compound  symmetry  observed  method  result
CsYZnTe3  Cmcm  density 5.229 g/cm³ (orthorhombic, 153 K, X-ray density)  DFT-PBE  theoretical density 4.93 g/cm3; decomposition energy (negative if stable) -24 meV atom⁻¹; cohesive energy 3.33 eV/atom
CaHgO2  P63/mmc  -  DFT-r2SCAN  theoretical density 6.55 g/cm3; decomposition energy (negative if stable) -106 meV atom⁻¹
Pd4Al3Si  R3  -  DFT-r2SCAN  theoretical density 7.81 g/cm3; decomposition energy (negative if stable) 3 meV atom⁻¹; cohesive energy 4.80 eV/atom; DOS at the Fermi level 0.20 per eV per atom
TlBO3  R-3c  -  DFT-r2SCAN  theoretical density 7.58 g/cm3; decomposition energy (negative if stable) -39 meV atom⁻¹; cohesive energy 5.06 eV/atom
Bi2Ge3Te6  R-3m  density 7.111 g/cm³ (trigonal, X-ray density)  r2SCAN+rVV10  theoretical density 7.01 g/cm3; cohesive energy 3.07 eV/atom
Rb3(OH)3·2H2O  Cm  -  r2SCAN+rVV10  theoretical density 3.04 g/cm3; decomposition energy (negative if stable) 22 meV atom⁻¹; cohesive energy 3.54 eV/atom
BaMgAsH  P63mc  -  DFT-PBE  theoretical density 4.19 g/cm3; decomposition energy (negative if stable) 39 meV atom⁻¹; cohesive energy 2.91 eV/atom
Rb2NaCeI6  Fm-3m  -  r2SCAN+U  theoretical density 3.80 g/cm3; decomposition energy (negative if stable) 58 meV atom⁻¹
mercury(II) metavanadate (HgV2O6)  C2/m  -  r2SCAN+rVV10  theoretical density 6.11 g/cm3; decomposition energy (negative if stable) 6 meV atom⁻¹; cohesive energy 5.17 eV/atom
Mn2PdTe3  P-6m2  -  r2SCAN+rVV10  theoretical density 7.15 g/cm3; decomposition energy (negative if stable) 42 meV atom⁻¹; cohesive energy 3.60 eV/atom; DOS at the Fermi level 0.19 per eV per atom
Ra6Pr2Co4O15  Cc  -  DFT-r2SCAN  theoretical density 7.80 g/cm3; decomposition energy (negative if stable) -12 meV atom⁻¹
Cd3PI3  Pm  -  r2SCAN+rVV10  theoretical density 5.02 g/cm3; decomposition energy (negative if stable) 12 meV atom⁻¹; cohesive energy 2.20 eV/atom
AlVBO4  Pnma  -  DFT-r2SCAN  theoretical density 4.24 g/cm3; decomposition energy (negative if stable) 50 meV atom⁻¹; cohesive energy 6.45 eV/atom
Cs2AgF6  I4/mmm  -  r2SCAN+rVV10  theoretical density 4.58 g/cm3; decomposition energy (negative if stable) -63 meV atom⁻¹; cohesive energy 3.19 eV/atom
MnFe3Co2Si2  P-4m2  -  DFT-PBE  theoretical density 7.49 g/cm3; decomposition energy (negative if stable) 9 meV atom⁻¹; cohesive energy 5.09 eV/atom; DOS at the Fermi level 0.55 per eV per atom
Cu2MgSnS4  Pm  -  DFT-r2SCAN  theoretical density 4.45 g/cm3; cohesive energy 3.74 eV/atom; DOS at the Fermi level 0.164 per eV per atom